| compound | system | functional | remark | result |
|---|---|---|---|---|
| Si(110), with one H on each top Si atom | etch step (*Si)SiF3 + HF(g) → *SiH + SiF4(g) (HF breaking the last Si-Si back bond; once the site has reacted with 2 HF), 1.25 nm² cell | transition-state theory on HSE06-D3(BJ)//r2SCAN+rVV10 | r2SCAN+rVV10 missed its lab check on barriers | log10 of the forward rate per vacant site (s⁻¹) from the gas at a reactant partial pressure of 1 Torr and 25 °C -22.6; log10 of the forward rate per vacant site (s⁻¹) from the gas at a reactant partial pressure of 1 Torr and 250 °C -11.9; log10 of the forward rate per vacant site (s⁻¹) from the gas at a reactant partial pressure of 1 Torr and 600 °C -6.0; log₁₀ of the surface reaction rate constant k (s⁻¹) from the adsorbed state at 25 °C -16.2 |
| α-cristobalite SiO₂(101) surface with a single-silanol density of 4.9 nm⁻² | reaction O-HfCl3* + MeOH → O-HfCl2(OMe)* + HCl (co-reactant's ligand exchange; following O-H* + HfCl4 → O-HfCl3* + HCl; the grafted Hf is bonded to one O and one OH of the surface), 1.63 nm² simulation cell | transition-state theory on RPBE//r2SCAN+rVV10 | r2SCAN+rVV10 missed its lab check on barriers; the products lie above the transition state | log10 of the rate in s⁻¹ per unoccupied site for gas-phase reactant at 1 Torr crossing the barrier at 200 °C -3.5; log10 of the rate in s⁻¹ per unoccupied site for gas-phase reactant at 1 Torr crossing the barrier at 300 °C -2.8; log10 of the rate in s⁻¹ per unoccupied site for gas-phase reactant at 1 Torr crossing the barrier at 400 °C -2.2; log10 k (s⁻¹) for barrier crossing from the adsorbed state, 100 °C 2.1; log10 k (s⁻¹) for barrier crossing from the adsorbed state, 200 °C 4.3; log10 k (s⁻¹) for barrier crossing from the adsorbed state, 300 °C 5.8 |
| clean Si(001)-2×1 with a single Ge atom at the nearest non-bonded equivalent surface site | reaction Si2H6(g) → Si2H5* + H* (dissociative adsorption) at the two atoms of one dimer (bare Si and bare Si), 2.36 nm² simulation cell | transition-state theory on HSE06-D3(BJ)//r2SCAN+rVV10 | r2SCAN+rVV10 missed its lab check on barriers | log10 of the rate in s⁻¹ per unoccupied site for gas-phase reactant at 1 Torr crossing the barrier at 600 °C 4.2; log10 of the rate in s⁻¹ per unoccupied site for gas-phase reactant at 1 Torr crossing the barrier at 800 °C 3.7; log10 of the rate in s⁻¹ per unoccupied site for gas-phase reactant at 1 Torr crossing the barrier at 1000 °C 3.4; log10 k (s⁻¹) for barrier crossing from the adsorbed state, 400 °C 9.9; log10 k (s⁻¹) for barrier crossing from the adsorbed state, 600 °C 10.2; log10 k (s⁻¹) for barrier crossing from the adsorbed state, 800 °C 10.5 |
| otherwise bare GaP(001)(2×4) mixed-dimer surface | reaction PH3(g) + CH3* → PH2* + CH4(g) (exchange with a surface group; the molecule's H atom bonds to the surface group's C atom, and the rest of the molecule stays on the surface) at a surface Ga atom, neighbouring P capped by H, 2.36 nm² simulation cell | transition-state theory on rev-vdW-DF2//r2SCAN+rVV10 | not checked against measurements | log10 of the rate in s⁻¹ per unoccupied site for gas-phase reactant at 1 Torr crossing the barrier at 400 °C -7.4; log10 of the rate in s⁻¹ per unoccupied site for gas-phase reactant at 1 Torr crossing the barrier at 550 °C -5.7; log10 of the rate in s⁻¹ per unoccupied site for gas-phase reactant at 1 Torr crossing the barrier at 700 °C -4.4; log10 k (s⁻¹) for barrier crossing from the adsorbed state, 400 °C -1.2; log10 k (s⁻¹) for barrier crossing from the adsorbed state, 550 °C 1.1; log10 k (s⁻¹) for barrier crossing from the adsorbed state, 700 °C 2.7 |
| β-Si₃N₄(0001) with mixed NH₂ (6.0 per nm²) and NH (6.0 per nm²) termination | reaction N-W(NtBu)2(NMe2)* + NH3 → N-W(NtBu)2(NH2)* + HNMe2 (co-reactant's ligand exchange; following N-H* + W(NtBu)2(NMe2)2 → N-W(NtBu)2(NMe2)* + HNMe2; the grafted W is bonded to one NH of the surface), 1.50 nm² simulation cell | transition-state theory on rev-vdW-DF2//r2SCAN+rVV10 | r2SCAN+rVV10 missed its lab check on barriers | log10 of the rate in s⁻¹ per unoccupied site for gas-phase reactant at 1 Torr crossing the barrier at 100 °C -8.6; log10 of the rate in s⁻¹ per unoccupied site for gas-phase reactant at 1 Torr crossing the barrier at 200 °C -6.6; log10 of the rate in s⁻¹ per unoccupied site for gas-phase reactant at 1 Torr crossing the barrier at 300 °C -5.2; log10 of the rate in s⁻¹ per unoccupied site for gas-phase reactant at 1 Torr crossing the barrier at 400 °C -4.3; log10 k (s⁻¹) for barrier crossing from the adsorbed state, 100 °C 0.6 |
| 2×1-reconstructed Ge(001), otherwise H-terminated | reaction PH3(g) → PH2* + H* (dissociative adsorption) at the two atoms of one dimer (bare Ge and bare Ge), 2.56 nm² simulation cell | transition-state theory on HSE06-D3(BJ)//r2SCAN+rVV10 with a ωB97M-V cluster correction | r2SCAN+rVV10 missed its lab check on barriers | log10 of the rate in s⁻¹ per unoccupied site for gas-phase reactant at 1 Torr crossing the barrier at 300 °C 0.8; log10 of the rate in s⁻¹ per unoccupied site for gas-phase reactant at 1 Torr crossing the barrier at 400 °C 1.0; log10 of the rate in s⁻¹ per unoccupied site for gas-phase reactant at 1 Torr crossing the barrier at 500 °C 1.2; log10 k (s⁻¹) for barrier crossing from the adsorbed state, 300 °C 3.1; log10 k (s⁻¹) for barrier crossing from the adsorbed state, 400 °C 4.4; log10 k (s⁻¹) for barrier crossing from the adsorbed state, 500 °C 5.4 |
| α-AlF₃(01-12) with a single AlF₃ ad-unit | ligand transfer F* + BBr3 → Br* + BFBr2, which hands Br to the added Al atom (originally bonded to 5 F), in-plane supercell area: 1.92 nm2 | transition-state theory on RPBE//r2SCAN+rVV10 | r2SCAN+rVV10 missed its lab check on barriers; the barrier may be largely the molecule's release from another site | base-10 logarithm of the forward rate per unoccupied site in s⁻¹, from the gas at 1 Torr, 150 °C -10.1; base-10 logarithm of the forward rate per unoccupied site in s⁻¹, from the gas at 1 Torr, 250 °C -8.1; base-10 logarithm of the forward rate per unoccupied site in s⁻¹, from the gas at 1 Torr, 350 °C -6.7 |
| clean GaAs(001)-β2(2×4) | reaction H2S(g) → SH* + H* (dissociative adsorption; SH goes to the Ga atom and H to the As atom) at a threefold atom at the trench's edge and the dimer atom that it bears (bare Ga and bare As), 2.55 nm² simulation cell | transition-state theory on rev-vdW-DF2//r2SCAN+rVV10 | r2SCAN+rVV10 missed its lab check on barriers | log10 of the rate in s⁻¹ per unoccupied site for gas-phase reactant at 1 Torr crossing the barrier at 400 °C 1.8; log10 of the rate in s⁻¹ per unoccupied site for gas-phase reactant at 1 Torr crossing the barrier at 550 °C 1.9; log10 of the rate in s⁻¹ per unoccupied site for gas-phase reactant at 1 Torr crossing the barrier at 700 °C 2.1; log10 k (s⁻¹) for barrier crossing from the adsorbed state, 400 °C 7.8; log10 k (s⁻¹) for barrier crossing from the adsorbed state, 550 °C 8.7; log10 k (s⁻¹) for barrier crossing from the adsorbed state, 700 °C 9.4 |
| clean (2×2)-reconstructed InN(0001) with indium adatoms | reaction SiH4(g) → SiH3* + H* (dissociative adsorption; SiH3 goes to the In adatom and H to the In rest atom) at an adatom and the nearest rest atom (bare In and bare In), 1.30 nm² simulation cell | transition-state theory on rev-vdW-DF2//r2SCAN+rVV10 | r2SCAN+rVV10 missed its lab check on barriers; its electronic state is in doubt; other bonds change too | log10 of the rate in s⁻¹ per unoccupied site for gas-phase reactant at 1 Torr crossing the barrier at 400 °C 2.5; log10 of the rate in s⁻¹ per unoccupied site for gas-phase reactant at 1 Torr crossing the barrier at 550 °C 2.5; log10 of the rate in s⁻¹ per unoccupied site for gas-phase reactant at 1 Torr crossing the barrier at 700 °C 2.5 |